Simulation summary

## ordered Ga0.75Al0.25P in P-43m, manganese at an interstitial site (Mn_i), ordered alloy
r²SCAN results
distance from the Mn atom to its nearest neighbour, P (charge +2): 2.40 Å
distance from the Mn atom to its nearest neighbour, P (charge 0): 2.38 Å